Task: estimate the hybrid DFT (HSE06) result for CaCdSi2P4 (I-4, No. 82).
Answer: computed band gap 1.58 eV